At the r²SCAN shifted to the HSE06 gap level, KVO(SO4)2 (space group P212121) shows a real part of the refractive index for E ∥ a at 589 nm of 1.93, a refractive index at 589 nm for light polarized along b of 1.79 and a refractive index n in the crystallographic c direction at λ = 589 nm of 1.84. At the DFT (r2SCAN) level, Ti2Pd4Au3 (space group C2/m) shows a plasma frequency ωp of 3.14 eV, an rms band velocity at the Fermi level of 3.33 ×10⁵ m/s, a ρ0 × λ of 17.7 ×10⁻¹⁶ Ω m², a minimum plasma energy ħω_p of 2.69 eV, a largest intraband plasma frequency of 3.33 eV and a figure of merit ρλ along the optimal transport axis of 15.1 ×10⁻¹⁶ Ω m². According to DFT (r2SCAN), CaTi2Pt2 (space group I4/mmm) has a V/N of 20.1 Å³ per atom. According to r²SCAN+rVV10, C16H14Ag2CuN6 (space group C2/c) has a net magnetization of 0.03 Bohr magnetons per atom. At the r²SCAN+U level, W(PO4)F (space group C2/c) shows an elastic tensor component C11 of 101 GPa, an elastic tensor component C12 of 82.9 GPa, an elastic tensor component C13 of 40.6 GPa, an elastic tensor component C22 of 109 GPa, an elastic tensor component C23 of 25.8 GPa and an elastic tensor component C33 of 87.3 GPa. At the r²SCAN+rVV10 level, Na2SrNpTe4 (space group P2/m) shows an average Na Bader charge of 0.86 e, an average Sr Bader charge of 1.45 e, an average Np Bader charge of 1.74 e and an average Te Bader charge of -1.23 e. At the r²SCAN+rVV10 level, C6H18O6P3RuS6 (space group C2/c) shows a Ru 4d electron count per atom (filled states) of 6.9, a ruthenium 4d band centre (filled states only, valence band top at zero) of -2.09 eV, a H 1s electron count per atom (filled states) of 0.6, a hydrogen 1s band centre (filled states only, valence band top at zero) of -6.01 eV, a C 2p electron count per atom (filled states) of 3.0 and a carbon 2p band centre (filled states only, valence band top at zero) of -6.63 eV. According to DFT (r2SCAN), Cs2PdClF3 (space group Amm2) has a CBM effective mass of 3.40 m₀. At the DFT (r2SCAN) level, Na2BiScO4 (space group P2/m) shows an energy above the ground-state hull of 95 meV per atom, a cohesive energy (E_coh) of 4.68 eV/atom, a theoretical density of 5.66 g/cc and a formation energy E_f calculated with spin–orbit coupling (SOC) of -2.143 eV/atom. According to DFT (r2SCAN), Ta4FeRu3 (space group I4/mmm) has a volume-normalized absorption cross section of a small nanosphere in water (400–700 nm) of 9.1 μm²/μm³ and a volume-normalized absorption cross section of a small nanosphere in water (700–1350 nm) of 5.1 μm²/μm³. According to r²SCAN+rVV10, C12H12CdI2N2 (space group C2/c) has a mean Bader atomic volume of nitrogen of 12.8 Å³, a mean Bader atomic volume of hydrogen of 6.0 Å³, a mean Bader atomic volume of cadmium of 18.2 Å³, a mean Bader atomic volume of carbon of 10.2 Å³ and a mean Bader atomic volume of iodine of 50.8 Å³. According to DFT (r2SCAN), TiPd14Ag (space group P4/mmm) has a spectral width of the hyperbolic regime of 0.00 eV and an average interband ε₂ between 800 and 2500 nm of 62.